DFT results

PET-OMAD-S (machine-learned potential) run on LiZrPdAl in F-43m finished: polycrystalline longitudinal sound velocity = 5.485 km/s, aggregate shear-wave velocity VS = 2.941 km/s, θD^el = 390.1 K